Calculated properties

| formula | symmetry | system | functional | remark | mean high-frequency relative permittivity | n_avg (long-wavelength limit, mean over directions) |
|---|---|---|---|---|---|---|
| Au2SrSnCl6 | No. 148 | - | r2SCAN | - | 3.807 | 1.951 |
| CuScS2 | No. 122 | - | GAM | - | 7.437 | 2.727 |
| Sc2InAlGaN5 | No. 8 | - | r2SCAN+D3(BJ)-ATM | - | 7.566 | 2.751 |
| K3Br2ClF6 | No. 12 | - | PBEsol | - | 2.170 | 1.473 |
| Ra2SO | No. 44 | - | PBEsol | - | 4.963 | 2.228 |
| Na2Hf3ZrN6 | Cm | - | PBEsol | - | 7.793 | 2.792 |
| KVOBr3Cl | No. 1 | -0.75% (001) biaxial strain | r2SCAN | doubtful | 4.105 | 2.026 |
| cubic perovskite CsYbCl3 | Pm-3m | +1.6% uniaxial strain along [110] | r2SCAN | doubtful | 3.094 | 1.759 |